RPBE on rescaled rev-vdW-DF2 geometries gives one Zr atom filling a monovacancy 1.9 Å beneath the Pd(100) surface (remark: the same calculation in rev-vdW-DF2 missed its lab check on pure metals) a substitution energy (Zr taken from solid Zr, Pd returned to solid Pd) of -4.08 eV and a segregation energy (from the like site 3.9 Å deep, negative if this site is favored) of -0.25 eV.
DFT-r2SCAN predicts that a Ga atom (bonded to 4 O; 3.61 Å from the defect) at an O vacancy (charge +2; the missing O was bonded to 2 Ga and 1 Zn; nearest metals Zn at 2.1 Å, Ga at 2.4 Å, Ga at 2.6 Å, Ga at 2.9 Å and Ga at 3.2 Å) in amorphous GaZnO_x (Ga/Zn = 5/1) (remark: not checked against measurements; a learned potential made the glass; without the cell's charged background, about 0.2 eV higher per unit of positive charge; with the core hole its sign may differ) has an initial-state Ga 1s binding-energy shift (relative to its element's mean in the defect-free film) of -0.13 eV and an initial-state Ga 1s binding-energy shift (relative to the same atom without the defect) of -0.12 eV.
DFT-HSE06 predicts that a defect pair of Sc replacing Hf and Ta replacing Hf in ferroelectric orthorhombic HfO2 (in its lowest form at each charge) (remark: the supercell may bias an open shell's anisotropy; not checked against measurements) has a change in formation energy at a hydrostatic volume change of -1.5% (charge +1, Fermi level at the valence band top) of -58 meV, a change in formation energy at a hydrostatic volume change of +1.5% (charge +1, Fermi level at the valence band top) of 42 meV, a change in formation energy at -2% biaxial strain in the (001) plane (charge +1, Fermi level at the valence band top) of -163 meV, a change in formation energy at +2% biaxial strain in the (001) plane (charge +1, Fermi level at the valence band top) of 68 meV, a change in formation energy at -1% strain under uniaxial stress along [100] (charge +1, Fermi level at the valence band top) of -16 meV and a change in formation energy at +1% strain under uniaxial stress along [100] (charge +1, Fermi level at the valence band top) of 3 meV.
HSE06 on r2SCAN geometries predicts that Ge_Si at the vacancy-type Frank partial in Si in Fd-3m, No. 227 (Burgers vector 1/3⟨111⟩, line along ⟨110⟩, fault plane (111), core structure: 5/7 ring, with every atom fourfold, one defect per 15.4 Å of line) (remark: not checked against measurements) has a most stable charge state (at the core, Fermi level at mid-gap) of 0.00 e and a most stable charge state (in the bulk, Fermi level at mid-gap) of 0.00 e.
HISS predicts that a defect pair of Ti replacing Si and a N-site vacancy in beta-Si3N4 (on the N site with 3 Si neighbours at a mean 1.73 Å, net spin 1 μB at charge 0 and 0 μB at charge -1) (remark: a lower electronic state was found; such values missed their lab check) has a vertical emission energy if radiative (electron capture at charge 0) of 2.14 eV, a vertical photoionization energy (electron release from charge -1) of 4.25 eV, a vertical emission energy if radiative (hole capture at charge -1) of 2.38 eV and a vertical photoionization energy (hole release from charge 0) of 4.48 eV.
HSE06 on r2SCAN geometries predicts that the recoil ejection of Si(CH3)3 from the surface of α-cristobalite SiO2(101) with 2.4 trimethylsilyl ether groups/nm² and 2.4 OH/nm² (kick along the outward normal to the group Si(CH3)3 as a whole, which has 1 Si-O bond to the surface and whose Si lies 2.25 Å below the highest atom, 1.63 nm² cell at 0 K) (remark: not checked against measurements) has a frozen-atom removal energy (to take neutral Si(CH3)3 far away with every atom frozen) of 5.79 eV.
r2SCAN on HSE06 geometries predicts that Pd replacing Ga in α-GaN (charge +1, spin 1, about C3v symmetry, nucleus: N with 1 Pd at 1.97 Å and 3 Ga at 2.00 Å, 1.97 Å from the atom with the most spin) (remark: in a test radical the isotropic part was over 25% off the all-electron value) has an isotropic ¹⁴N hyperfine coupling a of 2.63 MHz and an axial ¹⁴N hyperfine coupling b (A∥ = a + 2b) of -1.46 MHz.
HSE06 ΔSCF on r2SCAN geometries gives an O atom (neighbours Ga at 1.84 Å (which has 4 O), Zn at 1.91 Å (3 O), Zn at 1.99 Å (4 O); 3.03 Å from the defect) at an O vacancy (charge +2; the missing O was bonded to 1 Ga and 3 Zn; nearest metals Zn at 2.3 Å, Zn at 2.4 Å, Zn at 2.5 Å, Ga at 3.1 Å and Zn at 3.4 Å) in amorphous GaZnO_x (Ga/Zn = 1/5) (remark: not checked against measurements; a learned potential made the glass; includes a lasting rearrangement of the glass; without the cell's charged background, about 0.2 eV higher per unit of positive charge) a core-level O 1s binding-energy shift (relative to its element's mean in the defect-free film) of 0.51 eV.
r2SCAN+rVV10 predicts that Hf0.5Zr0.5O2 (polar orthorhombic Pca2₁) doped with Zn on 3.12% of the cation sublattice and charge-balanced by vacancies on 1.56% of O sites ((001) film at 0% biaxial strain, one quasi-random Zr16Hf15ZnO63 cell, uniform polarization reversal with the polar and spacer layers swapping roles) (remark: this method missed its lab check; real films switch at far lower fields) has an intrinsic coercive field from the path's steepest slope (forward) of 11.6 MV/cm and an intrinsic coercive field from the path's steepest slope (backward) of 9.6 MV/cm.
DFT-r2SCAN predicts that an O atom (bonded to 1 In and 2 Ga; 2.97 Å from the defect) at an O vacancy holding one H (charge -1; as H on metal; the missing O was bonded to 3 Ga; nearest metals Ga at 1.4 Å, Ga at 1.9 Å, Ga at 2.0 Å, Ga at 3.2 Å and Ga at 3.5 Å) in amorphous InGaO_x (In/Ga = 1/5) (remark: not checked against measurements; a learned potential made the glass; metals trap two of the electrons, and in HSE06 such forms are almost never as stable as charge +1; without the cell's charged background, about 0.2 eV higher per unit of positive charge; with the core hole its sign may differ) has an initial-state O 1s binding-energy shift (relative to its element's mean in the defect-free film) of -0.12 eV and an initial-state O 1s binding-energy shift (relative to the same atom without the defect) of 0.00 eV.
rev-vdW-DF2//r2SCAN+rVV10 predicts that the ligand transfer F* + AlCl(CH3)2 → CH3* + AlFCl(CH3), which hands CH3 to a top Al atom (originally bonded to 2 O and 2 F) on fluorine-passivated α-Al2O3(0001) with 10.2 fluorine atoms per nm² (1.37 nm² cell) (remark: r2SCAN+rVV10 missed its lab check on barriers; a higher saddle may lie on the way; a more strongly bound state lies off this path; the starting site has a lower form) has an overall barrier (largest rise from any state to a later one, desorption included) of 1.12 eV.
r2SCAN-D4//ωB97X-D3(BJ) gives the post-reaction complex for the gas-phase ligand metathesis WH3Cl2 + SiH4 → WH4Cl + SiH3Cl (doublet) (remark: not checked against measurements; strong spin-orbit coupling is left out) an enthalpy at 298 K relative to the separated reactants of -27.0 kJ/mol.
DFT-HSE06 gives W on Cd's site in zinc-blende CdTe in F-43m (remark: spin-orbit coupling matters here, and is left out; less sure for a partly filled d or f shell) a transition level above valence band (+2/+1) of 0.72 eV and a transition level below conduction band (+2/+1) of 0.86 eV.
r2SCAN on r2SCAN+rVV10 geometries gives the reaction Si-O + H2S → Si-SH + H-O of one molecule with one Si-O bond in a-HfSiO4 (at one 1.65 Å bond picked as typical, with the attacked Si bonded to 4 O, and the leaving O to 1 Si and 2 Hf at angles of 95° and 127° to the bond) (remark: the same calculation in r2SCAN+rVV10 missed its lab check on reaction energies; a learned potential made the glass; other bonds change too; the search is unsure in glasses with a metal; the molecule splits at another bond first) a reaction energy (from the free gas and the empty glass, negative if favourable) of 2.15 eV.
rev-vdW-DF2 gives the sublimation 1/2 Fe2(StBu)2(NO)4(s) → FeC4H9N2O2S(g) (molecular crystal, space group C2/m, 1 formula unit per primitive cell) (remark: this method missed its lab check on differences between like compounds; probably too high, as the crystal has no thermal expansion or disorder) a sublimation entropy at 298 K and 1 bar of 232 J/(mol K).
DFT-r2SCAN gives an extra C atom in amorphous MoN (in one cell, at the most stable site, with nearby atoms Mo 2.02, Mo 2.07, Mo 2.07, Mo 2.12, Mo 2.16 Å away, without zero-point energy) (remark: not checked against measurements; a most stable site has a host atom moved to another place, and a lower one may have been missed; a learned potential made the glass) a solution energy at the most stable site (per atom, from diamond) of 0.04 eV.
PBEsol on r2SCAN+rVV10 geometries predicts that perovskite BaZrO3:Sc,Ta (1 Sc_Zr + 1 Ta_Zr per 8 f.u.) (lowest arrangement found, stress-free, space group P4/mmm, pseudocubic axes a ≤ b ≤ c) (remark: not checked against measurements; its symmetry isn't settled) has a mean Born effective charge of Ta along a of 7.20 e, a mean Born effective charge of Ta along b of 7.20 e, a mean Born effective charge of Ta along c of 6.85 e, a mean Born effective charge of Sc along a of 4.78 e, a mean Born effective charge of Sc along b of 4.78 e and a mean Born effective charge of Sc along c of 4.49 e.
DFT-r2SCAN gives an O atom (bonded to 1 Ga and 2 Zn; 3.04 Å from the defect) at an O vacancy with one H 3.9 Å away (charge -1; as H on metal; the missing O was bonded to 2 Ga and 1 Zn; the metals nearest to the vacant site are Zn at 1.2 Å, Ga at 1.8 Å, Ga at 2.2 Å, Zn at 3.1 Å and Zn at 3.6 Å) in amorphous In-Ga-Zn oxide (In:Ga:Zn = 1:3:2) (remark: not checked against measurements; a learned potential made the glass; metals trap two of the electrons, and in HSE06 such forms are almost never as stable as charge +1; includes a lasting rearrangement of the glass; without the cell's charged background, about 0.2 eV higher per unit of positive charge; with the core hole its sign may differ) an initial-state O 1s binding-energy shift (relative to its element's mean in the defect-free film) of -0.70 eV and an initial-state O 1s binding-energy shift (relative to the same atom without the defect) of 0.01 eV.
DFT-HSE06 predicts that B on Si's site next to a vacancy of Si in zinc-blende SiGe in F-43m (an ordered alloy, net spin 2 μB at charge -1 and 1 μB at charge -2) (remark: the spin is unsure; the pair isn't bound at some charges) has a transition level above valence band (-1/-2) of 0.82 eV and a transition level below conduction band (-1/-2) of 0.27 eV.
ωB97M-V//ωB97X-D3(BJ) predicts that the gas-phase dissociation Cu(acac)(py)⁺ → Cu(acac) + pyridine⁺ (acac: acetylacetonato, py: pyridine) (remark: not checked against measurements; the double hybrid and the other functionals disagree) has a dissociation energy at 0 K of 4.10 eV.
ωB97M-V/SMD//B3LYP-D4 predicts that the initial intermediate in aqueous-phase Si–N bond breaking by HF2⁻ in the SiF3–NHSi(CH3)3 cluster model of SiCN (3 further explicit waters, etchant at 1 mol/L, associative path; at this point: adduct) has a Si-N Wiberg bond order (bond to the leaving group) of 0.76, an intrinsic atomic orbital charge on the central Si of 1.99 e and an intrinsic atomic orbital charge on the leaving N of -1.17 e.
ωB97M-V//ωB97X-D3(BJ) predicts that the gas-phase protolysis MoO(NH2)Cl3 + NH3 → MoO(NH2)2Cl2 + HCl (remark: this method missed its lab check on transition metals' reaction enthalpies) has a reaction enthalpy at 298 K of 11.9 kJ/mol, a Gibbs energy of reaction at 100 °C and 1 bar of 19.9 kJ/mol, a Gibbs energy of reaction at 200 °C and 1 bar of 21.3 kJ/mol, a Gibbs energy of reaction at 300 °C and 1 bar of 22.5 kJ/mol and a Gibbs energy of reaction at 400 °C and 1 bar of 23.5 kJ/mol.
DFT-r2SCAN predicts that an O interstitial defect near the Al2SiO5–GaN(0001) interface (1.3 Å into the amorphous Al2SiO5 from interface 2, the N face, (000-1), of GaN against Al2SiO5, bonded to 2 Al + 1 Si at charge +2, bonded to 3 Al at charge -2) (remark: one site in one model; a metastable level in HSE06; the defect moves or rebonds away from this site; its depth differs with its charge; the same calculation in HSE06 missed its lab check) has a transition level above valence band of GaN (0/-1) of 1.96 eV.
harmonic transition-state theory on RPBE//rev-vdW-DF2 predicts that the reaction Ru(CH2CHCHCH2)(PhEt)* + O* → Ru(CH2CHCHCH2)* + cyclo[C(CH2CH3)CH(O)CHCHCHCH]* on Ru(10-11) (PhEt: ethylbenzene) (remark: an adsorbate's ring lies on the surface, and has nearly left its metal; a lower path, on which other bonds change too, may exist; further bonds break past the saddle) has a log10 of the forward rate constant in s⁻¹ (200 °C, per site at unit coverages) of -17.2, a log10 of the forward rate constant in s⁻¹ (300 °C, per site at unit coverages) of -11.7 and a log10 of the forward rate constant in s⁻¹ (400 °C, per site at unit coverages) of -7.8.
DFT-HSE06 gives Ta on Hf's site next to a vacancy of O in HfZrO4 in Pc (polar orthorhombic phase, Hf and Zr in alternate (001) planes, charge 0, spin 1/2, on the O site with 2 Hf and 2 Zr at a mean 2.19 Å, about C1 symmetry, nucleus: Zr with 6 O at 2.07 to 2.36 Å, 3.27 Å from the atom with the most spin) (remark: hardly checked against measurements for such a metal; the isotropic part is numerically unsure by about 3 MHz; the isotropic part lacks core polarization) an isotropic ⁹¹Zr hyperfine coupling a of 11.3 MHz.
TASK on r2SCAN geometries predicts that ZnTe:In (F-43m, [In] = 1.1×10²¹ cm⁻³, 6.25% of the Zn sublattice) (periodic array of neutral dopants, at the undoped r2SCAN+rVV10 lattice, no spin-orbit coupling) (remark: not checked against measurements) has a magnetic moment per dopant of 1 μB, a magnetic moment on In of 0.18 μB and a magnetic moment on In's neighbors of 0.42 μB.
ωB97X-D3(BJ) gives the gas-phase protonolysis TS for Pt(OH)F5 + H2O → Pt(OH)2F4 + HF (triplet path, step 2 of 2) a magnitude of the imaginary frequency of 149 cm-1, a total Hirshfeld charge on the first reactant's atoms of -0.23 e and a net spin population on the first reactant's atoms of 1.01.
rev-vdW-DF2 gives a GaS multilayer of 4 layers stacked AbbA-CaaC-AccA-CbbC (sites lettered from the bottom, anions in capitals) (remark: not checked against measurements) a valence band maximum relative to the vacuum above of -5.927 eV and a conduction band minimum relative to the vacuum above of -4.181 eV.
binary-encounter-Bethe (BEB) theory on G0W0 levels//ωB97X-D3(BJ) predicts that gaseous P(SMe)3 (name: tris(methanethiolato)phosphine) (remark: not checked against measurements) has a total electron-impact ionization cross section at 70 eV of 25.8 Å², a total electron-impact ionization cross section at 100 eV of 24.2 Å², a total electron-impact ionization cross section at 200 eV of 18.2 Å², a total electron-impact ionization cross section at 500 eV of 10.2 Å² and a total electron-impact ionization cross section at 1000 eV of 6.09 Å².
RPBE predicts that an O vacancy near the HfO2/Ga-terminated GaAs(001) interface (0.1 Å into the GaAs from interface 1, the upper cation-terminated (001) face of GaAs against HfO2, total charge 0, reaction: the O vacancy + H2 → 2 H on its cations) (remark: one path at one site in one model; the products have a lower arrangement; not checked against measurements) has an energy of the final state relative to the neutral site alone and H2 in the gas of 1.24 eV.
DLPNO-CCSD(T)/CBS//B3LYP-D4 plus ωB97M-V/SMD solvation with no outer waters and a literature proton hydration energy gives [Hf(C2O4)(H2O)6]²⁺ = [Hf(C2O4)(OH)(H2O)4]⁺ + H2O + H⁺ (aqueous) (ligand, in any protonation state: oxalate) (remark: the same calculation in ωB97M-V/SMD missed its lab check; the method's mean absolute error on like measurements is 4.4 log units) a pKa at 25 °C of -4.5.
HSE06 on r2SCAN geometries gives an O atom (bonded to 1 In and 3 Zn; to 1 In and 2 Zn without the defect; 3.02 Å from the defect) at interstitial H (charge -1; as a hydroxyl; nearest metals Zn at 2.5 Å, Zn at 2.6 Å, Zn at 2.6 Å, Zn at 2.7 Å and In at 2.7 Å) in amorphous InZnO_x (In/Zn = 1/5) (remark: such values missed their lab check; a learned potential made the glass; it may ionize in a larger cell; metals trap two of the electrons, and in HSE06 such forms are almost never as stable as charge +1; includes a lasting rearrangement of the glass) a quadrupole coupling C_Q of ¹⁷O of 1.84 MHz.